First-principles data

PBEsol with the coupling to phonons run on rhombohedral LiCaAl4 (R-3m, #166) finished: electronic specific heat coefficient γ = 10.67 mJ/(mol K²)